Simulation summary

a mean-field microkinetic model on r²SCAN+rVV10//rev-vdW-DF2 (worse than guessing on published processes) predicts that thermal ALD of Mo on Mo(110) from MoO2Br2, then AlH3(N(CH3)3) (doses: 10 Pa for 2 s then 100 Pa for 10 s, with 5 s purges) (remark: this model missed its lab check; saturation is unsure, as dense layers rebuild the surface; no growth of Mo, with solid Al2O3 favoured; that may be false, as this functional puts deposition too far uphill; the co-reactant alone keeps depositing its own metal; not yet steady) has a net GPC (Mo, 100 °C) of 0.00 atoms/nm².